r²SCAN gives Fe₅Pt₃ in Cmmm a mean density of states in a window of roughly ±0.4 eV centred on E_F of 0.659 states/eV per atom, a DOS spin polarization near E_F of -59.79 % and a largest atomic spin magnetic moment of 3.204 μ_B.
r²SCAN+D3(BJ) predicts that ordered Hf₀.₅Zr₀.₅SnSe₄ in P1̄ has an E_form of -0.94 eV atom⁻¹.
r²SCAN gives v_Au× (site 3 of 5) in TaAu₅ in Amm2 (36-atom cell, Ta-rich) a formation enthalpy of 0.29 eV.
rVV10 gives In_Tl in LiTlZnSe₂ in P3m1 (11.1% In) a calculated widest band gap in the vicinity of the Fermi level of 0.417 eV and a calculated energy gap between occupied and unoccupied states of 0.417 eV.
HSE06 gives an Ag₄Cu₃(001) slab in C2/m (15.1 Å film) a work function Φ of 4.04 eV.
r²SCAN+D3(BJ) predicts that TaSn₄S₅Se₅ in Cm has a cell volume per atom of 24.4 Å³/atom.
PBEsol gives SnSe in P2₁/m a photon energy at which the absorption coefficient reaches 10 μm⁻¹ of 0.927 eV, a reflectivity at 589 nm of 58.07 %, an index of refraction n for 589 nm light of 4.506, an absorption index k at 589 nm of 3.560, an index of refraction n for 193 nm light of 1.044 and an absorption index k at 193 nm of 1.689. In the lab, SnSe (Pnma) shows a refractive index of 3.595 (extrapolated to infinite wavelength).
r²SCAN+rVV10 predicts that a Ba₂AgO₄(001) slab in I4/mmm (19.3 Å film) has a work function Φ of 3.59 eV.
HSE06 predicts that a SrScAgSSe₂(110) slab in Cmcm (11.5 Å film) has an E_vac − E_CBM of 3.06 eV.
r²SCAN+SOC predicts that a Sr₃InAlSi₂(010) slab in Imm2 (4.8 Å film) has a mean density of states in a window of roughly ±0.2 eV centred on E_F of 0.892 states/eV per atom.
revTPSS predicts that As_Ni× in Mg₂Ni₃As in R3̄m (24-atom cell, from the pure elements) (remark: doubtful: it includes the strain energy of another functional's geometry) has a formation enthalpy of 0.97 eV.
r²SCAN gives the (010) surface of La2FeCoCGe2 in Cm (6.0 Å film) a mean density of states in a window of roughly ±0.2 eV centred on E_F of 0.796 states/eV per atom.
r²SCAN predicts that AgCu₂In₄ in Fmm2 has a cell volume per atom of 19.8 Å³/atom.
r²SCAN+SOC gives a Hf₃WC₄(010) slab in C2/m (4.8 Å film) a work function Φ of 3.70 eV.
PBEsol gives Ti₂NbSb in P4/mmm a lowest optical-branch frequency at the BZ center (negative for an imaginary mode) of 141.7 cm-1.
HSE06+D3(BJ) gives a two-dimensional crystal of In₂Ga₄Te₅Se in Cm (1 layer) (remark: doubtful) an E_vac − E_CBM of 3.36 eV.